Computed values

r2SCAN+rVV10 predicts that a C atom (in C6H18N3Zr; bonded to 3 H and C; one of 2 alike) of the adsorbed product of the step O-Zr(NEtMe)3* + NH3 → O-Zr(NH2)(NEtMe)2* + HNEtMe (earlier: Zr(NEtMe)4 binds at O-H and loses NEtMe as HNEtMe) on (101)-oriented α-cristobalite SiO2 with a single-silanol surface concentration of 4.9 × 10¹⁴ cm⁻² (coverage 0.61 per nm²) (remark: the product may have lower forms) has a carbon–hydrogen bond length of 1.09 Å, an internuclear distance of the carbon-carbon bond of 1.53 Å and a height z (z = 0 at the top heavy atom of the adsorbate-free surface) of 1.7 Å.